DFT results

| compound | space group | system | functional | remark | result |
|---|---|---|---|---|---|
| w-Al0.75Sc0.25N with 6.25% Hf and 2.08% compensating vacancies on the cation sublattice | - | 0 GPa, Al32Sc12Hf3N48 quasirandom supercell, single configuration | HSE | this method missed its lab check | calculated band gap (counting any defect levels) 3.8 eV |
| CoSi2(111) (bare, Si-Co-Si termination) | - | surface Si atom (bonded to 3 Co and 2 Si, and to Cl and Zr of the adsorbate; level with the adsorbate-free surface's top heavy atom; one of 2 alike) beside intact adsorbed ZrCl4, at a coverage of 0.91/nm² | r²SCAN on r²SCAN+rVV10 geometries | at best metastable, as a reacted form is lower | Bader charge of Si (ground state) 0.74 e; Bader charge of Si (with the core hole, counting its charge) -0.18 e |
| clean tungsten (110) surface | - | HfCl4 adsorbed on a full inhibitor layer of CF3COOH (bound by CF3COOH → C2OF3* + O* + ½ H2; 3.4 per nm²), less one molecule per cell,, 1.48 nm² supercell | r²SCAN+rVV10 | not checked against measurements | molecular adsorption energy (negative if bound) -1.57 eV |
| a-Al2O3 with an OH site density of 7.2 sites/nm² | - | reaction [C2H5O]* + Hf(NMe2)4 → NMe2* + [C2H5O]Hf(NMe2)3 (Hf(NMe2)4 = tetrakis(dimethylamido)hafnium) at a full inhibitor layer of ethanol (bound by EtOH + OH* → C2H5O* + H2O; 5.4 per nm²), lateral cell area 1.11 nm², under 10 Pa of gas | transition-state theory on ωB97M-V//r²SCAN+rVV10 | not checked against measurements; from a constrained structure, not a true saddle; one patch of a glass that a learned potential made; the products lie above the transition state; the slab has a lower form; with estimated vibrations | Arrhenius activation energy of the reaction from the adsorbed state (250 °C) 1.01 eV; log10 of the rate constant of the reaction from the adsorbed state in s⁻¹ (250 °C) 0.2; log10 of the reaction probability per collision (250 °C) -11.4 |
| cubic aluminum | Fm-3m | cleavage along a (111) plane doped with Pd at Al sites, 3.63 Pd atoms/nm² (1 per 4 primitive in-plane cells), charge-neutral supercell, cleavage plane between atomic layers 2.30 Å apart, Pd in the crystal prior to cleavage | r²SCAN | - | Bader charge of Pd -1.83 e; shortest Pd-Al distance 2.776 Å; expansion normal to the sheet -0.07 Å |
| gas-phase reaction Se(SMe)2 → Se(SMe) + SMe | - | - | a collision-limit estimate on CCSD(T)//PBE0-D3(BJ) | not checked against measurements | log10 of an upper bound on the high-pressure rate constant in s⁻¹ (200 °C) -3.8; log10 of an upper bound on the high-pressure rate constant in s⁻¹ (300 °C) 0.1; log10 of an upper bound on the high-pressure rate constant in s⁻¹ (400 °C) 2.9 |
| Lu,Nb-codoped polar orthorhombic HfO2 (Pca2₁) with 3.12% Lu and 3.12% Nb on the cation sites | - | 0 GPa, Hf30LuNbO64 quasirandom supercell, single configuration | DFT-LDA | not checked against measurements | Hill bulk modulus 236 GPa; Hill shear modulus 119 GPa |
| interstitial O in amorphous In-Ga-Zn oxide (In:Ga:Zn = 4:2:3) | - | at a site where it rests at charge 0 as a peroxide ion, with O bonded to Ga at 1.89 Å, Zn at 2.09 Å, and O bonded to Ga at 2.05 Å, Zn at 2.25 Å, In at 2.40 Å | DD-PBE0 | a learned potential made the glass; not checked against measurements, and a related check on crystals missed; a single hole may be bound too weakly; one site in one model | transition level below conduction band (0/-1) 0.15 eV; transition level below conduction band (-1/-2) 1.70 eV; transition level above valence band (0/-1) 2.91 eV; transition level above valence band (-1/-2) 1.36 eV |